Simulation summary

With BLYP, we obtain for Ga8As5N3 (I4/mmm) (remark: doubtful: it includes the strain energy of another functional's geometry) an energy of mixing from GaN and GaAs in the Fm-3m structure of 349.3 meV/atom.